When interstitial O near the interface of amorphous La2O3 on amorphous SiO2 (2.7 Å into the amorphous La2O3 from interface 1, bonded to 2 La + 1 O at charge 0, bonded to 3 La + 1 Si at charge -2) is calculated with HISS (remark: one site in one model; shallow levels aren't counted; includes a wider rearrangement of the stack; the defect moves or rebonds away from this site), the preferred charge state for a Fermi level at the valence band top of amorphous La2O3 is 0.00 e and the stable charge state with the Fermi level at the conduction band minimum of a-La2O3 is -2 e.